{"formula": "amorphous mixed oxide of indium, gallium and zinc in the atomic proportions 3:1:2", "case": "O atom (bonded to 3 In and 1 Zn; 2.95 Å from the defect) at an O vacancy holding one H (charge +1; as H on metal; the missing O was bonded to 4 In; nearest metals In at 2.1 Å, In at 2.3 Å, In at 2.3 Å, In at 2.5 Å and Ga at 3.5 Å)", "xc": "HSE06 on r2SCAN geometries", "remark": "such values missed their lab check; a learned potential made the glass; the sign means little, as η is near 1", "C_Q (e²qQ/h) of ¹⁷O [MHz]": 2.91}
{"formula": "gas-phase fragmentation of S(O)H⁺ to H⁺ and neutral SO", "xc": "ωB97M-V//ωB97X-D3(BJ)", "remark": "not checked against measurements", "dissociation energy at 0 K [eV]": 5.98}